DFT results

With r²SCAN, we obtain for Cl solute at the Σ3 (111)[11̄0] STGB in fcc Cu (solute coverage of one atom per 0.66 nm²) (remark: not checked against measurements) a surface segregation energy from a substitutional site in bulk Cu, solute left at its as-cleaved site (negative if bound) of -3.13 eV.